Calculated properties

Compound; Case; Method; Remark; Mean change on doping in the bond vectors of cation layer 1 (counted from the face near the dopants) [Å]; Mean change on doping in the bond vectors of cation layer 2 (counted from the face near the dopants) [Å]; Mean change on doping in the bond vectors of cation layer 3 (counted from the face near the dopants) [Å]; Mean change on doping in the bond vectors of cation layer 4 (counted from the face near the dopants) [Å]; Mean change on doping in the bond vectors of cation layer 5 (counted from the face near the dopants) [Å]; Mean change on doping in the bond vectors of cation layer 6 (counted from the face near the dopants) [Å]
(10-10)-cut slab of B4 (wurtzite, P63mc) ZnO with 6 cationic layers and vacuum on both sides; 2×1 surface cell, unpassivated, 2 N substituting O plus 1 O vacancy per 34 Å² cell, dopants in the outermost cation layer; r2SCAN+rVV10; not checked against measurements; 0.90; 0.08; 0.02; 0.01; 0.00; 0.00
free-standing (001) slab of monoclinic (P21/c) HfO2 with 6 cation layers; (2×1) slab cell, clean, 2 Nd-for-Hf substitution and 1 V_O per 53 Å² surface unit cell, dopants in the surface cation plane; r2SCAN+rVV10; "not checked against measurements; includes a lasting rearrangement of the host"; 0.85; 0.21; 0.09; 0.04; 0.03; 0.02